Relaxed structures from a DFT study of Ge on Zn's site in MgZn7Se8 (F-43m)

They can include metastable forms and reference structures, such as a clean host or a free molecule. Learned potentials proposed many of the starting structures, and made any amorphous part.

A periodic cell (GeMg4Se32Zn27, charge +2), relaxed in HSE06:
64
Lattice="0 11.4043 0 -11.4043 0 0 0 0 11.4043" pbc="T T T"
Zn -2.846 2.841 0.002
Zn -8.562 8.557 0.002
Se -4.275 1.437 1.43
Se -7.15 4.253 1.429
Se -1.438 4.274 1.435
Se -9.967 7.129 1.429
Se -4.246 7.159 1.432
Se -7.129 9.966 1.435
Se -1.449 9.955 1.446
Se -9.95 1.455 1.453
Zn -2.841 0.005 2.835
Zn -5.779 2.805 2.8
Zn -0.004 2.843 2.841
Zn -8.602 5.622 2.798
Zn -2.81 5.776 2.805
Zn -11.4 8.563 2.835
Zn -5.629 8.594 2.806
Zn -8.562 11.399 2.84
Se -7.154 1.44 4.247
Se -9.963 4.249 4.25
Se -1.436 7.156 4.241
Se -4.247 9.968 4.242
Se -1.435 1.439 4.268
Se -4.314 4.317 4.309
Se -7.089 7.088 4.305
Se -9.966 9.968 4.268
Zn -8.606 2.797 5.63
Zn -2.81 8.593 5.623
Mg -5.697 0.004 5.693
Mg -11.401 5.707 5.693
Ge -5.702 5.703 5.703
Zn -0.003 11.401 5.695
Zn -2.804 2.804 5.775
Zn -8.599 8.598 5.774
Se -9.972 1.432 7.13
Se -7.094 4.308 7.086
Se -1.433 4.253 7.144
Se -4.309 7.092 7.085
Se -7.151 9.97 7.145
Se -1.439 9.966 7.122
Se -4.252 1.44 7.15
Se -9.964 7.153 7.15
Zn -5.634 2.8 8.601
Zn -0.001 2.84 8.558
Zn -2.804 5.621 8.595
Zn -8.604 5.769 8.598
Zn -5.782 8.597 8.594
Zn -0.007 8.558 8.557
Zn -8.563 11.402 8.557
Zn -2.845 11.398 8.558
Se -1.458 1.456 9.945
Se -9.948 9.945 9.943
Se -7.135 1.434 9.967
Se -4.253 4.249 9.961
Se -9.97 4.269 9.965
Se -1.436 7.128 9.962
Se -7.156 7.15 9.961
Se -4.275 9.967 9.96
Mg -11.399 0.004 11.394
Zn -8.564 2.841 11.401
Mg -5.698 5.706 11.399
Zn -0.003 5.7 11.403
Zn -2.84 8.564 11.395
Zn -5.703 11.401 11.402

A periodic cell (GeMg4Se32Zn27, charge +1, net moment 1 μB), relaxed in HSE06 with forces of up to 0.14 eV/Å left:
64
Lattice="0 11.4043 0 -11.4043 0 0 0 0 11.4043" pbc="T T T"
Zn -2.844 2.845 -0.001
Zn -2.846 8.559 0.001
Se -4.268 1.423 1.418
Se -9.945 1.46 1.447
Se -7.153 4.25 1.443
Se -1.418 4.277 1.416
Se -9.982 7.133 1.418
Se -4.247 7.158 1.45
Se -7.127 9.985 1.415
Se -1.451 9.953 1.448
Zn -5.736 2.812 2.807
Zn -0.003 2.843 2.841
Zn -8.592 5.666 2.806
Zn -2.819 5.728 2.815
Zn -5.676 8.584 2.816
Zn -0.004 8.558 2.843
Zn -8.56 11.401 2.838
Zn -2.847 11.399 2.844
Se -7.158 1.449 4.238
Se -9.953 4.245 4.238
Se -4.243 4.232 4.234
Se -7.172 7.162 4.235
Se -1.453 7.158 4.242
Se -4.246 9.949 4.243
Se -1.421 1.422 4.268
Se -9.98 9.983 4.266
Zn -11.401 0.001 5.696
Mg -5.698 0.003 5.693
Zn -8.583 2.818 5.661
Zn -2.812 2.814 5.731
Mg -11.401 5.705 5.692
Ge -5.691 5.713 5.692
Zn -8.591 8.591 5.73
Zn -2.818 8.584 5.675
Se -9.975 1.429 7.123
Se -7.144 4.258 7.141
Se -1.446 4.25 7.149
Se -7.153 9.956 7.148
Se -1.419 9.984 7.125
Se -4.242 1.45 7.152
Se -9.954 7.16 7.151
Se -4.236 7.165 7.174
Zn -8.553 0.001 8.55
Zn -11.402 2.849 8.551
Zn -5.665 2.82 8.581
Zn -8.584 5.738 8.578
Zn -2.808 5.669 8.59
Zn -11.403 8.56 8.556
Zn -5.734 8.594 8.589
Zn -2.844 11.403 8.556
Se -1.453 1.461 9.941
Se -4.242 4.247 9.95
Se -7.156 7.16 9.948
Se -9.941 9.951 9.942
Se -7.126 1.427 9.971
Se -9.975 4.277 9.971
Se -1.42 7.137 9.977
Se -4.268 9.983 9.977
Mg -11.4 0.003 11.394
Zn -5.697 0.002 11.399
Zn -8.555 2.848 11.396
Zn -11.401 5.706 11.398
Mg -5.698 5.706 11.397
Zn -8.557 8.556 11.403

A periodic cell (GeMg4Se32Zn27), relaxed in HSE06:
64
Lattice="0 11.4043 0 -11.4043 0 0 0 0 11.4043" pbc="T T T"
Zn -2.835 2.842 0
Zn -2.859 8.548 0.025
Se -4.255 1.401 1.402
Se -9.937 1.47 1.437
Se -7.157 4.249 1.45
Se -1.391 4.278 1.391
Se -10.007 7.152 1.399
Se -7.128 10.016 1.389
Se -4.253 7.155 1.479
Se -1.456 9.951 1.454
Zn -8.563 0.002 2.833
Zn -5.716 2.789 2.793
Zn -0.001 2.842 2.834
Zn -8.621 5.689 2.788
Zn -2.825 5.675 2.824
Zn -5.735 8.58 2.824
Zn -0.025 8.549 2.857
Zn -2.86 11.379 2.858
Se -7.329 7.257 4.146
Se -7.163 1.448 4.232
Se -4.15 4.086 4.151
Se -9.958 4.242 4.231
Se -1.404 1.401 4.254
Se -1.479 7.154 4.251
Se -4.254 9.924 4.251
Se -10.006 10.006 4.254
Ge -5.599 5.81 5.598
Zn -11.384 0.024 5.692
Mg -5.696 0.003 5.696
Zn -2.792 2.788 5.717
Zn -8.55 2.855 5.677
Mg -11.401 5.709 5.695
Zn -8.62 8.615 5.714
Zn -2.825 8.58 5.731
Se -9.959 1.445 7.117
Se -7.135 4.269 7.136
Se -1.391 10.015 7.127
Se -4.233 1.448 7.163
Se -1.449 4.249 7.156
Se -9.957 7.173 7.163
Se -7.156 9.953 7.155
Se -4.147 7.255 7.322
Zn -8.543 0.015 8.542
Zn -11.388 2.861 8.544
Zn -2.834 0.002 8.562
Zn -5.678 2.854 8.551
Zn -8.551 5.727 8.551
Zn -2.79 5.687 8.619
Zn -5.714 8.612 8.617
Zn 0 8.571 8.562
Se -1.438 1.469 9.936
Se -9.936 9.968 9.935
Se -7.118 1.445 9.959
Se -4.232 4.242 9.957
Se -9.961 4.288 9.96
Se -7.163 7.173 9.957
Se -1.402 7.151 10.004
Se -4.255 10.005 10.004
Mg -11.401 0.005 11.4
Zn -5.693 0.024 11.382
Zn -8.544 2.862 11.388
Zn -11.384 5.713 11.382
Mg -5.696 5.709 11.401
Zn -8.563 8.572 11.402

A periodic cell (GeMg4Se32Zn27, charge +2), relaxed in DD-RSH-CAM with forces of up to 0.11 eV/Å left:
64
Lattice="0 11.4043 0 -11.4043 0 0 0 0 11.4043" pbc="T T T"
Zn -2.848 2.843 0.001
Zn -8.56 8.555 0.001
Se -9.955 1.45 1.449
Se -4.277 1.44 1.433
Se -7.141 4.262 1.425
Se -1.442 4.275 1.439
Se -9.964 7.127 1.433
Se -4.254 7.15 1.43
Se -7.128 9.962 1.439
Se -1.443 9.96 1.44
Zn -2.842 0.004 2.837
Zn -5.776 2.813 2.807
Zn -0.003 2.845 2.843
Zn -8.594 5.625 2.805
Zn -2.817 5.773 2.812
Zn -11.401 8.561 2.836
Zn -5.632 8.587 2.813
Zn -8.56 11.401 2.842
Se -1.434 7.148 4.25
Se -7.147 1.438 4.255
Se -1.438 1.442 4.269
Se -9.966 4.257 4.258
Se -4.331 4.332 4.325
Se -7.074 7.071 4.322
Se -9.963 9.965 4.27
Se -4.255 9.971 4.25
Zn -8.599 2.804 5.633
Zn -2.817 8.586 5.626
Mg -5.697 0.005 5.692
Mg -11.4 5.708 5.692
Ge -5.703 5.703 5.703
Zn -0.003 11.401 5.695
Zn -2.811 2.812 5.772
Zn -8.591 8.591 5.771
Se -9.969 1.434 7.129
Se -4.26 1.438 7.143
Se -7.079 4.323 7.071
Se -1.429 4.262 7.136
Se -9.966 7.145 7.143
Se -4.325 7.075 7.07
Se -7.142 9.974 7.136
Se -1.443 9.962 7.121
Zn -5.637 2.807 8.594
Zn -0.002 2.842 8.555
Zn -2.811 5.624 8.588
Zn -8.597 5.766 8.591
Zn -5.779 8.59 8.587
Zn -0.005 8.556 8.555
Zn -8.561 11.401 8.555
Zn -2.847 11.399 8.555
Se -1.454 1.45 9.95
Se -9.953 9.949 9.949
Se -7.134 1.437 9.964
Se -9.967 4.271 9.962
Se -4.261 4.256 9.964
Se -7.149 7.142 9.963
Se -1.439 7.126 9.959
Se -4.277 9.964 9.957
Mg -11.398 0.005 11.393
Zn -8.561 2.843 11.402
Mg -5.697 5.707 11.398
Zn -0.003 5.7 11.403
Zn -2.842 8.563 11.397
Zn -5.703 11.401 11.402

A periodic cell (GeMg4Se32Zn27, charge +1, net moment 1 μB), relaxed in DD-RSH-CAM:
64
Lattice="0 11.4043 0 -11.4043 0 0 0 0 11.4043" pbc="T T T"
Zn -2.842 2.843 -0.001
Zn -2.844 8.56 0
Se -4.267 1.422 1.418
Se -9.952 1.452 1.442
Se -7.147 4.256 1.432
Se -1.42 4.275 1.417
Se -9.981 7.136 1.418
Se -4.25 7.154 1.442
Se -7.128 9.983 1.417
Se -1.444 9.96 1.441
Zn -5.739 2.809 2.804
Zn -0.003 2.842 2.839
Zn -8.595 5.663 2.803
Zn -2.82 5.729 2.815
Zn -5.675 8.584 2.816
Zn -0.004 8.559 2.841
Zn -8.561 11.401 2.837
Zn -2.845 11.399 2.842
Se -7.152 1.44 4.243
Se -4.241 4.223 4.236
Se -9.962 4.25 4.244
Se -7.181 7.163 4.235
Se -1.447 7.153 4.247
Se -4.25 9.956 4.248
Se -1.421 1.422 4.265
Se -9.981 9.983 4.264
Zn -11.401 0.003 5.695
Mg -5.696 0.003 5.692
Zn -8.585 2.816 5.658
Zn -2.808 2.81 5.735
Mg -11.401 5.707 5.691
Ge -5.685 5.718 5.684
Zn -8.594 8.595 5.733
Zn -2.818 8.585 5.673
Se -9.974 1.429 7.126
Se -4.248 1.442 7.148
Se -7.141 4.261 7.137
Se -1.437 4.257 7.143
Se -9.962 7.155 7.147
Se -7.147 9.965 7.143
Se -1.419 9.984 7.126
Se -4.237 7.165 7.18
Zn -8.554 0 8.552
Zn -11.402 2.848 8.552
Zn -5.662 2.819 8.582
Zn -8.585 5.74 8.58
Zn -2.805 5.666 8.593
Zn -5.737 8.597 8.592
Zn 0 8.561 8.557
Zn -2.843 11.403 8.557
Se -1.446 1.453 9.947
Se -9.95 9.957 9.948
Se -7.128 1.429 9.971
Se -9.975 4.275 9.97
Se -4.247 4.252 9.959
Se -1.419 7.137 9.979
Se -7.152 7.155 9.957
Se -4.267 9.984 9.978
Mg -11.399 0.004 11.394
Zn -5.698 0.003 11.399
Zn -8.556 2.847 11.397
Zn -11.401 5.705 11.399
Mg -5.696 5.707 11.396
Zn -8.559 8.56 11.402

A periodic cell (GeMg4Se32Zn27), relaxed in DD-RSH-CAM:
64
Lattice="0 11.4043 0 -11.4043 0 0 0 0 11.4043" pbc="T T T"
Zn -2.838 2.845 0
Zn -2.859 8.548 0.023
Se -4.255 1.399 1.398
Se -9.946 1.461 1.432
Se -7.148 4.258 1.445
Se -1.393 4.277 1.392
Se -10.008 7.152 1.396
Se -7.13 10.014 1.391
Se -1.447 9.96 1.446
Se -4.26 7.147 1.474
Zn -8.561 0.003 2.837
Zn -5.714 2.791 2.795
Zn -0.001 2.845 2.837
Zn -8.618 5.691 2.792
Zn -2.827 5.672 2.826
Zn -5.737 8.579 2.825
Zn -0.023 8.548 2.857
Zn -2.86 11.382 2.858
Se -7.153 1.442 4.244
Se -4.163 4.098 4.164
Se -9.964 4.251 4.244
Se -7.313 7.245 4.158
Se -1.4 1.398 4.254
Se -1.474 7.147 4.258
Se -4.26 9.93 4.258
Se -10.008 10.009 4.254
Ge -5.607 5.805 5.602
Zn -11.383 0.024 5.698
Mg -5.695 0.002 5.694
Zn -2.795 2.79 5.714
Zn -8.544 2.862 5.681
Mg 0.001 5.711 5.694
Zn -8.617 8.611 5.712
Zn -2.826 8.579 5.734
Se -9.957 1.448 7.118
Se -7.113 4.292 7.113
Se -1.445 4.257 7.147
Se -7.148 9.959 7.147
Se -1.393 10.013 7.128
Se -4.245 1.442 7.153
Se -9.964 7.161 7.153
Se -4.161 7.241 7.309
Zn -8.544 0.015 8.543
Zn -11.389 2.861 8.544
Zn -5.682 2.861 8.544
Zn -8.544 5.723 8.543
Zn -2.838 0.002 8.56
Zn -2.793 5.69 8.616
Zn -5.713 8.61 8.614
Zn 0 8.568 8.559
Se -1.433 1.461 9.945
Se -9.946 9.973 9.944
Se -7.119 1.448 9.957
Se -9.958 4.287 9.957
Se -4.245 4.252 9.963
Se -7.153 7.161 9.963
Se -1.399 7.151 10.007
Se -4.255 10.008 10.006
Mg -11.4 0.006 11.399
Zn -5.699 0.024 11.382
Zn -8.544 2.861 11.39
Zn -11.383 5.707 11.382
Mg -5.695 5.71 11.403
Zn -8.56 8.569 11.402
